Computed values

Q: What does HSE06 hybrid DFT give for Am1 Np1 O8 P2 (#2)?
A: The calculated band gap is 1.15 eV.

Task: estimate the r2SCAN meta-GGA result for Ti6BeSb2 (P-62m).
Answer: reflectance (450 nm) 50 %, reflectance (550 nm) 48 %, reflectance (633 nm) 52 % and reflectance (650 nm) 52 %

Q: What does r2SCAN+rVV10 give for Ba1 La1 Te4 (#12)?
A: The states at the Fermi level per eV per atom of its element (Ba 5d) is 0.075, the states at the Fermi level per eV per atom of its element (La 5d) is 0.093, the states at the Fermi level per eV per atom of its element (La 4f) is 0.057, the states at the Fermi level per eV per atom of its element (Te 5s) is 0.012 and the states at the Fermi level per eV per atom of its element (Te 5p) is 0.46.

Q: What does r2SCAN meta-GGA give for Rh5GeB2 (Immm)?
A: The colour CIELAB (L*) is 82, the colour CIELAB (a*) is 1, the colour CIELAB (b*) is 4 and the colour CIELAB (C*) is 5.